tantalum disulfide (TaS₂), 2D sheet, two layers, turned 180°, S over a hollow
functional: LDA (VWN)
electronic density of states near the Fermi level (within about 0.2 eV): 0.746 states/eV per atom

ordered PtS₀.₅Te₀.₅, 2D sheet
functional: RPBE
electronic density of states near the Fermi level (within about 0.2 eV): 0.570 states/eV per atom

NbS2, sheet
functional: DFT (LDA)
electronic density of states near the Fermi level (within about 0.2 eV): 0.602 states/eV per atom

cobalt dioxide (CoO₂), 2D sheet, two layers, parallel, O over Co
functional: r2SCAN+D3(BJ)
electronic density of states near the Fermi level (within about 0.2 eV): 0.657 states/eV per atom
spin polarization P close to the Fermi level: -99.44 %
highest spin magnetic moment among all atomic sites: 0.725 Bohr magnetons
bilayer binding energy: 0.313 J/m2

NiSO, sheet, two layers, turned 180°, O over S
functional: DFT (LDA)
electronic density of states near the Fermi level (within about 0.2 eV): 0.983 states/eV per atom
spin polarization P close to the Fermi level: -5.60 %
highest spin magnetic moment among all atomic sites: 0.469 Bohr magnetons

HfSTe, sheet, two layers, turned 180°, Te over Te
functional: PBE+D3(BJ)
electronic density of states near the Fermi level (within about 0.2 eV): 0.229 states/eV per atom
bilayer binding energy: 0.399 J/m2

TiSe2, sheet
functional: DFT (LDA)
electronic density of states near the Fermi level (within about 0.2 eV): 0.330 states/eV per atom

VS2, sheet, two layers, parallel, S over V
functional: DFT (LDA)
electronic density of states near the Fermi level (within about 0.2 eV): 0.893 states/eV per atom
highest spin magnetic moment among all atomic sites: 0.005 Bohr magnetons

TlGaSeTe, 2D sheet
functional: DFT (LDA)
electronic density of states near the Fermi level (within about 0.2 eV): 0.085 states/eV per atom

In₂GaSe₄, 2D sheet, two layers, turned 180°, Se over Se
functional: DFT (LDA)
electronic density of states near the Fermi level (within about 0.2 eV): 0.436 states/eV per atom

FeBr2, sheet
functional: rev-vdW-DF2
electronic density of states near the Fermi level (within about 0.2 eV): 0.953 states/eV per atom
spin polarization P close to the Fermi level: -100 %
highest spin magnetic moment among all atomic sites: 3.452 Bohr magnetons

In2Te3, sheet, two layers, parallel, Te over a deeper Te
functional: r2SCAN+D3(BJ)
electronic density of states near the Fermi level (within about 0.2 eV): 0.284 states/eV per atom

VAsBr, 2D sheet, two layers, turned 180°, As over V
functional: PBE+D3(BJ)
electronic density of states near the Fermi level (within about 0.2 eV): 0.612 states/eV per atom
spin polarization P close to the Fermi level: -22.10 %
highest spin magnetic moment among all atomic sites: 0.753 Bohr magnetons
bilayer binding energy: 0.563 J/m2

PbGeSe₂Te, 2D sheet
functional: r2SCAN+SOC
electronic density of states near the Fermi level (within about 0.2 eV): 0.665 states/eV per atom

PbTl₂GeTe₂, 2D sheet, two layers, turned 180°, Te over Tl
functional: LDA (VWN)
electronic density of states near the Fermi level (within about 0.2 eV): 0.122 states/eV per atom

VTeSe, 2D sheet, two layers, turned 180°, Se over a hollow
functional: DFT-PBE
remark: doubtful
electronic density of states near the Fermi level (within about 0.2 eV): 0.367 states/eV per atom
spin polarization P close to the Fermi level: -27.78 %

ZrTe2, sheet
functional: DFT (LDA)
electronic density of states near the Fermi level (within about 0.2 eV): 0.345 states/eV per atom

TaSe2, sheet, two layers, turned 180°, Se over Ta
functional: DFT-PBE
electronic density of states near the Fermi level (within about 0.2 eV): 0.802 states/eV per atom

NbSSe, sheet, two layers, turned 180°, Se over a hollow
functional: DFT-r2SCAN
electronic density of states near the Fermi level (within about 0.2 eV): 0.857 states/eV per atom

yttrium monochloride (YCl), 2D sheet
functional: vdW-DF2
electronic density of states near the Fermi level (within about 0.2 eV): 1.756 states/eV per atom

YInCl₂, 2D sheet, two layers, turned 180°, Cl over Y
functional: PBE+D3(BJ)
electronic density of states near the Fermi level (within about 0.2 eV): 0.989 states/eV per atom
bilayer binding energy: 0.259 J/m2

HfSeTe, 2D sheet, two layers, turned 180°, Te over Hf
functional: DFT-PBE
electronic density of states near the Fermi level (within about 0.2 eV): 0.219 states/eV per atom

TiS2, sheet, two layers, parallel, S over S
functional: PBE+D3(BJ)
electronic density of states near the Fermi level (within about 0.2 eV): 0.142 states/eV per atom
bilayer binding energy: 0.339 J/m2

Pt₃Se₄Te₂, 2D sheet, two layers, parallel, Se over Pt
functional: DFT (LDA)
remark: doubtful
electronic density of states near the Fermi level (within about 0.2 eV): 0.278 states/eV per atom

SnSeTe, 2D sheet, two layers, turned 180°, Te over Sn
functional: PBE+D3(BJ)
electronic density of states near the Fermi level (within about 0.2 eV): 0.335 states/eV per atom
bilayer binding energy: 0.387 J/m2

vanadium ditelluride (VTe₂), 2D sheet, two layers, turned 180°, Te over a deeper Te
functional: LDA (VWN)
electronic density of states near the Fermi level (within about 0.2 eV): 0.881 states/eV per atom
highest spin magnetic moment among all atomic sites: 0.000 Bohr magnetons

B₂S₂Te, 2D sheet
functional: revPBE+D3(BJ)
electronic density of states near the Fermi level (within about 0.2 eV): 0.325 states/eV per atom

TiTe2, sheet, two layers, parallel, Te over a deeper Te
functional: PBE+D3(BJ)
electronic density of states near the Fermi level (within about 0.2 eV): 0.469 states/eV per atom
bilayer binding energy: 0.602 J/m2

silicon ditelluride (SiTe₂), 2D sheet, two layers, parallel, Te over a deeper Te
functional: PBE+D3(BJ)
electronic density of states near the Fermi level (within about 0.2 eV): 0.471 states/eV per atom
bilayer binding energy: 0.395 J/m2

Al2GeI2, sheet
functional: r2SCAN+D3(BJ)
electronic density of states near the Fermi level (within about 0.2 eV): 0.185 states/eV per atom

Ce₂TeI₂, 2D sheet, two layers, parallel, I over I
functional: LDA (VWN)
electronic density of states near the Fermi level (within about 0.2 eV): 3.394 states/eV per atom
spin polarization P close to the Fermi level: 82.98 %
highest spin magnetic moment among all atomic sites: 1.008 Bohr magnetons

cobalt ditelluride (CoTe₂), 2D sheet
functional: rev-vdW-DF2
electronic density of states near the Fermi level (within about 0.2 eV): 0.608 states/eV per atom